Calculated properties

DFT-LDA gives RuAl₂ in I4/mmm, No. 139 (remark: without LO-TO splitting) a top zone-centre optical mode of 453 cm⁻¹.

r2SCAN meta-GGA predicts that Pb₄SnTe₅ in R-3m, No. 166 (remark: without LO-TO splitting) has a top zone-centre optical mode of 126 cm⁻¹.